InGaZnO<sub>4</sub> (amorphous, low density, 5.24 g/cm³), Ga atom (bonded to 4 O at 1.81 to 1.86 Å) (the higher in coupling of 2 such), defect-free, melt-quenched sample 8 by LAK on r²SCAN geometries (remark: such values missed their lab check; a learned potential made the glass) -> ⁷¹Ga C_Q 18.3 MHz